We ran r2SCAN, against HSE06's band edges on a hydrogen interstitial defect in monoclinic SnGe2O6 (C2/c, No. 15) and found that its ΔE_form(H_i, q = +1, E_F = E_VBM) for a H2 gas reservoir is -2.56 eV.
We ran r2SCAN, against HSE06's band edges on a hydrogen interstitial defect in monoclinic WO3 (tungsten trioxide) (P2_1/c, No. 14) and found that its ΔE_form(H_i, q = +1, E_F = E_VBM) for a H2 gas reservoir is -2.52 eV.
We ran r2SCAN, against HSE06's band edges on a hydrogen interstitial defect in tetragonal BaSr3Ti4O12 (I4mm, No. 107) and found that its ΔE_form(H_i, q = +1, E_F = E_VBM) for a H2 gas reservoir is -1.23 eV.
We ran r2SCAN, against HSE06's band edges on a hydrogen interstitial defect in pyrochlore cadmium pyrotantalate and found that its ΔE_form(H_i, q = +1, E_F = E_VBM) for a H2 gas reservoir is -2.25 eV.
We ran r2SCAN, against HSE06's band edges on a hydrogen interstitial defect in monoclinic Ga4SiO8 (C2/m, No. 12) and found that its ΔE_form(H_i, q = +1, E_F = E_VBM) for a H2 gas reservoir is -1.72 eV.